We ran DFT-LDA on RbPbI2Br (No. 123) (remark: doubtful: it includes the strain energy of another functional's geometry) and found that its energy relative to the Pmmm phase is 8.81 meV per atom.
We ran GGA-PBE on Mg3ZnO4 (No. 65) and found that its energy relative to the Pmmm phase is -0.09 meV per atom.